Formula & System & Method & Remark & Result \\
\hline
amorphous Si$_3$N$_4$ with surface densities of 4.3 NH$_2$ and 4.3 NH per nm² & reaction N-H* + hexyne → N-(hexyne·H)* (hexyne = 3-hexyne), 1.16 nm² surface unit cell, gas-phase pressure of 10 Pa & transition-state theory on HSE06-D3(BJ)//r2SCAN+rVV10 & r2SCAN+rVV10 missed its lab check on sticking probabilities; its edge-sharing tetrahedra may be unusually reactive; one patch of a glass that a learned potential made; the slab has a lower form & base-10 logarithm of the per-site net rate in s⁻¹ at 150 °C, assuming no competing reactions -16.0; base-10 logarithm of the per-site net rate in s⁻¹ at 250 °C, assuming no competing reactions -13.3; base-10 logarithm of the per-site net rate in s⁻¹ at 350 °C, assuming no competing reactions -11.4; base-10 logarithm of the per-site net rate in s⁻¹ at 450 °C, assuming no competing reactions -10.0 \\
amorphous SiO$_2$ with 4.1 OH/nm² & reaction O-H* + Ru(chd)(CO)3 → O-Ru(CO)3(chd·H)* (Ru(chd)(CO)3 = tricarbonyl(1,3-cyclohexadiene)ruthenium) at a full inhibitor layer of butylphosphonic acid (bound by BuPO3H2 + OH* → PC4H10O3* + H2O; 3.4 per nm²), 1.45 nm² surface unit cell, gas-phase pressure of 10 Pa & transition-state theory on optB88-vdW//r2SCAN+rVV10 & not checked against measurements; from a constrained structure, not a true saddle; one patch of a glass that a learned potential made; the final products' energy is unknown; the slab has a lower form; with estimated vibrations & base-10 logarithm of the per-site net rate in s⁻¹ at 150 °C, assuming no competing reactions -52.7; base-10 logarithm of the per-site net rate in s⁻¹ at 250 °C, assuming no competing reactions -43.0; base-10 logarithm of the per-site net rate in s⁻¹ at 350 °C, assuming no competing reactions -36.3 \\
bare Ru(0001) surface & reaction Hf(NEtMe)4 → C12H31HfN4* + H* (by C-H scission; Hf(NEtMe)4 = tetrakis(ethylmethylamido)hafnium) at a full inhibitor layer of acetylacetone (enol) (bound by Hacac → C5H7O2* + ½ H2; 2.5 per nm²), less one molecule per cell,, 1.57 nm² surface unit cell, gas-phase pressure of 10 Pa & transition-state theory on r2SCAN+rVV10 & not checked against measurements; a product has no bond to the surface, and might desorb; assumes that the H is carried off; with estimated vibrations & base-10 logarithm of the per-site net rate in s⁻¹ at 150 °C, assuming no competing reactions 1.5; base-10 logarithm of the per-site net rate in s⁻¹ at 250 °C, assuming no competing reactions -0.1; base-10 logarithm of the per-site net rate in s⁻¹ at 350 °C, assuming no competing reactions -1.2 \\
amorphous HfO$_2$ with 6.7 OH/nm² & reaction C3H9OSi* + H* → C3H10OSi at a full inhibitor layer of chlorotrimethylsilane (bound by SiMe3Cl + H* → SiC3H9* + HCl; 2.5 per nm²), cell footprint 1.19 nm² & transition-state theory on rev-vdW-DF2//r2SCAN+rVV10 & r2SCAN+rVV10 missed its lab check on layers' densities and losses; one patch of a glass that a learned potential made & base-10 logarithm of the per-site net rate in s⁻¹ at 150 °C, assuming no competing reactions -4.7; base-10 logarithm of the per-site net rate in s⁻¹ at 250 °C, assuming no competing reactions -0.3; base-10 logarithm of the per-site net rate in s⁻¹ at 350 °C, assuming no competing reactions 2.6; base-10 logarithm of the per-site net rate in s⁻¹ at 450 °C, assuming no competing reactions 4.7 \\
H/O/TiN(111) with a full O layer on the next-layer N sites and an H:O ratio of 1:3, H sitting on O & reaction Mo(MeCp)(CO)2(NO) → Mo(MeCp)(CO)(NO)* + CO (Mo(MeCp)(CO)2(NO) = dicarbonyl(methylcyclopentadienyl)(nitrosyl)molybdenum), 0.93 nm² surface unit cell, gas-phase pressure of 10 Pa & transition-state theory on rev-vdW-DF2//r2SCAN+rVV10 & this method missed its lab check on sticking probabilities; with estimated vibrations & base-10 logarithm of the per-site net rate in s⁻¹ at 150 °C, assuming no competing reactions -14.3; base-10 logarithm of the per-site net rate in s⁻¹ at 250 °C, assuming no competing reactions -11.9; base-10 logarithm of the per-site net rate in s⁻¹ at 350 °C, assuming no competing reactions -10.3; base-10 logarithm of the per-site net rate in s⁻¹ at 450 °C, assuming no competing reactions -9.1 \\
amorphous Al2O3 with 7.2 OH per nm² & reaction [C4H7O2]* + MoCl5 → Cl* + [C4H7O2]MoCl4* at a full inhibitor layer of butanoic acid (bound by nPrCOOH + OH* → C4H7O2* + H2O; 4.5 per nm²), 1.11 nm² cell, gas at 10 Pa & transition-state theory on HSE06-D3(BJ)//r2SCAN+rVV10 & not checked against measurements; from a constrained structure, not a true saddle; in the adsorbed product the ligand only bridges to the surface; one patch of a glass that a learned potential made; the constraint may raise the top; the product can fall back, so it assumes a further step that takes 1 s; the slab has a lower form; with estimated vibrations & base-10 logarithm of the per-site net rate in s⁻¹ at 250 °C, assuming no competing reactions -8.8; base-10 logarithm of the per-site net rate in s⁻¹ at 400 °C, assuming no competing reactions -10.3; base-10 logarithm of the per-site net rate in s⁻¹ at 550 °C, assuming no competing reactions -11.2 \\
amorphous Ta$_2$O$_5$ with 4.7 OH/nm² & reaction O-H* + Ru(tmm)(CO)3 → O-Ru(CO)3(tmm·H)* (Ru(tmm)(CO)3 = tricarbonyl(trimethylenemethane)ruthenium) at a full inhibitor layer of (dimethylamino)trimethylsilane (bound by SiMe3(NMe2) + H* → SiC3H9* + C2H7N; 3.9 per nm²), less one molecule per cell,, 1.27 nm² surface unit cell, gas-phase pressure of 10 Pa & transition-state theory on r2SCAN+rVV10 & not checked against measurements; one patch of a glass that a learned potential made; the product can fall back, so it assumes a further step that takes 1 s; the slab has a lower form; with estimated vibrations & base-10 logarithm of the per-site net rate in s⁻¹ at 150 °C, assuming no competing reactions -21.0; base-10 logarithm of the per-site net rate in s⁻¹ at 250 °C, assuming no competing reactions -19.7; base-10 logarithm of the per-site net rate in s⁻¹ at 350 °C, assuming no competing reactions -18.8 \\
bare W(110) surface & reaction [C5H4N]* + HfI4 → I* + [C5H4N]HfI3* at a full inhibitor layer of pyridine (bound by pyridine → C5H4N* + ½ H2; 4.7 per nm²), 1.48 nm² surface unit cell, gas-phase pressure of 10 Pa & transition-state theory on optB88-vdW//r2SCAN+rVV10 & not checked against measurements; from a constrained structure, not a true saddle; the product can fall back, so it assumes a further step that takes 1 s; with estimated vibrations & base-10 logarithm of the per-site net rate in s⁻¹ at 150 °C, assuming no competing reactions -29.1; base-10 logarithm of the per-site net rate in s⁻¹ at 250 °C, assuming no competing reactions -26.3; base-10 logarithm of the per-site net rate in s⁻¹ at 350 °C, assuming no competing reactions -24.3 \\
bare Mo(110) surface & reaction MoO2Cl2 → MoO2Cl* + Cl* at a full inhibitor layer of benzotriazole (bound by benzotriazole → C6H5N3*; 2.0 per nm²), 1.54 nm² surface unit cell, gas-phase pressure of 10 Pa & transition-state theory on optB88-vdW//r2SCAN+rVV10 & not checked against measurements; the inhibitors move aside, over an unknown barrier; the product can fall back, so it assumes a further step that takes 1 s; with estimated vibrations & base-10 logarithm of the per-site net rate in s⁻¹ at 250 °C, assuming no competing reactions -4.4; base-10 logarithm of the per-site net rate in s⁻¹ at 400 °C, assuming no competing reactions -3.5; base-10 logarithm of the per-site net rate in s⁻¹ at 550 °C, assuming no competing reactions -2.8 \\
bare Cu(111) surface & reaction Hf(OiPr)4 → Hf(OiPr)3* + OiPr* (Hf(OiPr)4 = tetraisopropoxohafnium) at a full inhibitor layer of butanethiol (bound by BuSH → C4H9S* + ½ H2; 6.1 per nm²), 1.48 nm² surface unit cell, gas-phase pressure of 10 Pa & transition-state theory on r2SCAN+rVV10 & not checked against measurements; a structure isn't fully relaxed; a surface atom is drawn up, over an unknown barrier; from a constrained structure, not a true saddle; its electronic state is in doubt; the final products' energy is unknown; with estimated vibrations & base-10 logarithm of the per-site net rate in s⁻¹ at 150 °C, assuming no competing reactions -51.1; base-10 logarithm of the per-site net rate in s⁻¹ at 250 °C, assuming no competing reactions -42.1; base-10 logarithm of the per-site net rate in s⁻¹ at 350 °C, assuming no competing reactions -36.0 \\
amorphous TiO2 with 4.1 OH per nm² & reaction [C2H3O2]* + Hf(NMe2)4 → NMe2* + [C2H3O2]Hf(NMe2)3* (Hf(NMe2)4 = tetrakis(dimethylamido)hafnium) at a full inhibitor layer of acetic acid (bound by AcOH + OH* → C2H3O2* + H2O; 4.1 per nm²), 1.46 nm² cell, gas at 10 Pa & transition-state theory on HSE06-D3(BJ)//r2SCAN+rVV10 & not checked against measurements; a higher saddle may lie on the way; an unconfirmed saddle; in the adsorbed product the ligand only bridges to the surface; one patch of a glass that a learned potential made; the product can fall back, so it assumes a further step that takes 1 s; with estimated vibrations & base-10 logarithm of the per-site net rate in s⁻¹ at 150 °C, assuming no competing reactions -10.4; base-10 logarithm of the per-site net rate in s⁻¹ at 250 °C, assuming no competing reactions -11.9; base-10 logarithm of the per-site net rate in s⁻¹ at 350 °C, assuming no competing reactions -12.9 \\